Computed values

r²SCAN run on tetragonal Sm2MgCu2 (P4/mbm, no. 127) finished: theoretical density = 6.70 g/cm3, energy relative to the most stable decomposition products = -16 meV per atom, DOS at the Fermi level = 0.88 per eV per atom
r²SCAN run on Sn4As3 (R-3m) finished: theoretical density = 6.53 g/cm3, energy relative to the most stable decomposition products = 10 meV per atom, cohesion energy = 3.12 eV per atom, DOS at the Fermi level = 0.28 per eV per atom
r²SCAN run on tetragonal Mg2Rh4GaGe (P4/mmm, no. 123) finished: theoretical density = 9.04 g/cm3, energy relative to the most stable decomposition products = -15 meV per atom, cohesion energy = 4.70 eV per atom, DOS at the Fermi level = 0.19 per eV per atom
r²SCAN+rVV10 run on trigonal GaAlN2 (P3m1, no. 156) finished: theoretical density = 4.77 g/cm3, energy relative to the most stable decomposition products = 8 meV per atom, cohesion energy = 5.28 eV per atom
r²SCAN+rVV10 run on RbBiS2 (R-3m) finished: theoretical density = 5.25 g/cm3, energy relative to the most stable decomposition products = -54 meV per atom, cohesion energy = 3.32 eV per atom
r²SCAN+rVV10 run on hexagonal LiGaGe (P63mc, no. 186) finished: theoretical density = 4.90 g/cm3, energy relative to the most stable decomposition products = 6 meV per atom, cohesion energy = 3.22 eV per atom, DOS at the Fermi level = 0.01 per eV per atom [expt.: density 4.84 g/cm³ (hexagonal, from lattice constants)]
r²SCAN+rVV10 run on Sr3GeO (Pnma) finished: theoretical density = 4.58 g/cm3, energy relative to the most stable decomposition products = -22 meV per atom, cohesion energy = 4.18 eV per atom
r²SCAN run on tetragonal Gd4Co3Ga16 (P4/mmm, no. 123) finished: theoretical density = 8.02 g/cm3, energy relative to the most stable decomposition products = -12 meV per atom, cohesion energy = 3.79 eV per atom, DOS at the Fermi level = 0.18 per eV per atom
r²SCAN run on orthorhombic La5Ge5Si2 (Cmcm, no. 63) finished: theoretical density = 6.16 g/cm3, energy relative to the most stable decomposition products = 48 meV per atom, cohesion energy = 4.85 eV per atom, DOS at the Fermi level = 0.55 per eV per atom
r²SCAN+D4 run on rhombohedral Sb2Te3 finished: theoretical density = 6.28 g/cm3, energy relative to the most stable decomposition products = -36 meV per atom [expt.: density 6.44 g/cm³ (tetradymite)]
r²SCAN run on tetragonal Y5AlS4 (I4/m, no. 87) finished: theoretical density = 4.44 g/cm3, energy relative to the most stable decomposition products = 31 meV per atom, cohesion energy = 5.48 eV per atom, DOS at the Fermi level = 0.29 per eV per atom
r²SCAN+rVV10 run on Hg2CdSe3 (Cc) finished: theoretical density = 7.21 g/cm3, energy relative to the most stable decomposition products = 20 meV per atom, cohesion energy = 2.21 eV per atom
r²SCAN run on CuMnO2 (C2/m) finished: theoretical density = 5.46 g/cm3, energy relative to the most stable decomposition products = -3 meV per atom, cohesion energy = 4.72 eV per atom [expt.: density 5.3 g/cm³ (crednerite)]
optB86b-vdW run on TaSb2 (C2/m) finished: theoretical density = 10.39 g/cm3, energy relative to the most stable decomposition products = -51 meV per atom, DOS at the Fermi level = 0.13 per eV per atom
r²SCAN run on AgScSe2 (P-3m1) finished: theoretical density = 5.92 g/cm3, energy relative to the most stable decomposition products = 0 meV per atom, cohesion energy = 4.27 eV per atom [expt.: AgScSe2 (orthorhombic, AgErSe2 type, P212121): density 5.33 g/cm³ (X-ray density)]
r²SCAN run on Sc2Zr3Ge4 (Pnma) finished: theoretical density = 6.09 g/cm3, energy relative to the most stable decomposition products = 30 meV per atom, cohesion energy = 5.41 eV per atom, DOS at the Fermi level = 0.55 per eV per atom
r²SCAN run on tetragonal BaLa2O2 (I4/mmm, no. 139) finished: theoretical density = 4.37 g/cm3, energy relative to the most stable decomposition products = 28 meV per atom, cohesion energy = 5.54 eV per atom, DOS at the Fermi level = 0.48 per eV per atom
r²SCAN run on Sr3Hf2O7 (Ccce) finished: theoretical density = 6.96 g/cm3, energy relative to the most stable decomposition products = 11 meV per atom, cohesion energy = 6.71 eV per atom
r²SCAN run on orthorhombic Ti2BC (Cmcm, no. 63) finished: theoretical density = 4.68 g/cm3, energy relative to the most stable decomposition products = 34 meV per atom, cohesion energy = 6.74 eV per atom, DOS at the Fermi level = 0.36 per eV per atom
r²SCAN run on orthorhombic MgHgSe2 (Pmn21, no. 31) finished: theoretical density = 5.71 g/cm3, energy relative to the most stable decomposition products = 16 meV per atom, cohesion energy = 2.66 eV per atom
r²SCAN run on tetragonal LaZnSbO (P4/nmm, no. 129) finished: theoretical density = 6.62 g/cm3, energy relative to the most stable decomposition products = -70 meV per atom, cohesion energy = 4.64 eV per atom
r²SCAN run on MgBe2Se3 (Cmc21) finished: theoretical density = 3.89 g/cm3, energy relative to the most stable decomposition products = 33 meV per atom, cohesion energy = 3.90 eV per atom
r²SCAN run on monoclinic Sr3Ga3N5 (C2/c, no. 15) finished: theoretical density = 5.23 g/cm3, energy relative to the most stable decomposition products = 23 meV per atom, cohesion energy = 4.19 eV per atom [expt.: Sr3Ga3N5 (triclinic, P-1): density 5.322 g/cm³ (calculated from X-ray cell)]
r²SCAN run on monoclinic Sc3SbSe2 (C2/c, no. 15) finished: theoretical density = 5.20 g/cm3, energy relative to the most stable decomposition products = 42 meV per atom, cohesion energy = 4.85 eV per atom, DOS at the Fermi level = 0.52 per eV per atom
r²SCAN run on cubic Ta3SiN4 (Pm-3m, no. 221) finished: theoretical density = 12.29 g/cm3, energy relative to the most stable decomposition products = 782 meV per atom, cohesion energy = 6.49 eV per atom, DOS at the Fermi level = 0.37 per eV per atom
r²SCAN+rVV10 run on CoIn4 (P4/mmm) finished: theoretical density = 7.62 g/cm3, energy relative to the most stable decomposition products = 79 meV per atom, cohesion energy = 3.05 eV per atom, DOS at the Fermi level = 0.56 per eV per atom
rev-vdW-DF2 run on tetragonal Zr2PdSb3 (P-4m2, no. 115) finished: theoretical density = 8.09 g/cm3, energy relative to the most stable decomposition products = 54 meV per atom, DOS at the Fermi level = 0.51 per eV per atom
r²SCAN run on rhombohedral Ag6CrCl12 (R-3, no. 148) finished: theoretical density = 4.21 g/cm3, energy relative to the most stable decomposition products = 26 meV per atom, cohesion energy = 2.66 eV per atom, DOS at the Fermi level = 0.38 per eV per atom
r²SCAN run on orthorhombic NaGe2N3 (Cmc21, no. 36) finished: theoretical density = 4.78 g/cm3, energy relative to the most stable decomposition products = -124 meV per atom, cohesion energy = 4.21 eV per atom
r²SCAN+U run on NiNb2O4(SO3)2 (P-1) finished: theoretical density = 4.01 g/cm3, energy relative to the most stable decomposition products = 117 meV per atom
r²SCAN+rVV10 run on monoclinic KAgZrTe3 (P21/m, no. 11) finished: theoretical density = 5.62 g/cm3, energy relative to the most stable decomposition products = -45 meV per atom, cohesion energy = 3.88 eV per atom
r²SCAN run on cubic CdBe3Te4 (P-43m, no. 215) finished: theoretical density = 5.26 g/cm3, energy relative to the most stable decomposition products = 65 meV per atom, cohesion energy = 3.12 eV per atom